Calculated properties

BiF3 (P-3c1, trigonal) / DFT (PBEsol) / ΔEf -2.42 eV per atom; vs expt.: BiF3 (phase not stated): formation enthalpy = -2.356 eV/atom (298.15 K)
AgBiOSe (P4/nmm, tetragonal) / r2SCAN+D3(BJ)-ATM / ΔEf -0.74 eV per atom
Ta5Nb5C2N3 (P3m1) / r2SCAN meta-GGA / ΔEf -0.83 eV per atom
Ge2SbSe3 (P21/m, monoclinic) / rVV10 / ΔEf -0.14 eV per atom